DFT results

At the r²SCAN level, ordered Ga0.625Sc0.375N (space group P3m1) shows a CBM effective mass of 0.23 m₀. At the PBE level, PbSiO4 (space group I-4) shows a lowest zone-center optical phonon frequency (negative if imaginary) of 115.2 cm-1. According to PBEsol, KLaTiNbO6 (space group F-43m) (+1.6% strain along [111], no Poisson relaxation) has a density of states N(E) averaged over approximately EF ± 0.2 eV of 0.216 states/eV per atom, an elastic strain energy of 1.772 meV/atom and a stress along the uniaxial loading direction (positive for tension) of 3.316 GPa. At the PBEsol level, ordered MnTe0.5Se0.5 (space group P3m1) (spins antiparallel between neighbouring (11-20) planes) shows a largest atomic spin magnetic moment of 3.950 μ_B and an E − EFM (FM-initialized reference) of -258.4 meV per Mn atom. At the WC level, rhombohedral Al4C3 (space group R-3m) shows a hole effective mass mh* harmonically averaged over directions of 0.711 m₀. According to PET-OMAD-S (machine-learned potential), ScZnAlO4 (space group R3m) (under biaxial strain of +2% in the (0001) plane) has a lowest zone-center optical phonon frequency (negative if imaginary) of 107.6 cm-1. At the r²SCAN+D4 level, spinel CdGa2O4 (space group Fd-3m) shows a CBM effective mass of 0.21 m₀. According to PBEsol, LaNiGa2 (space group Cmmm) (at 6 GPa) has a cell volume per atom of 18 Å3/atom. At the LDA level, VZrS2Te2 (space group P-6m2) (on the lattice of WZrS2Te2) shows a magnetic moment per atom of 0.0 Bohr magnetons per atom. At the optB88-vdW level, ordered W0.25Mo0.75Te2 (space group Imm2) (remark: doubtful) shows a CBM effective mass of 0.51 m₀. At the PET-OMat-S+D3(BJ) (machine-learned potential) level, Li2ZrSO6 (space group R3) shows a single-crystal elastic constant C44 of 132.9 GPa, a VRH Poisson's ratio of 0.227, an aggregate compressional wave velocity VP of 8.309 km s⁻¹, a shear sound speed (polycrystalline) of 4.936 km s⁻¹ and a Debye temperature from elastic wave velocities of 776.6 K. According to r²SCAN+D3(BJ), Ba4BiSb (space group I4mm) has a density of states N(E) averaged over approximately EF ± 0.2 eV of 0.486 states/eV per atom.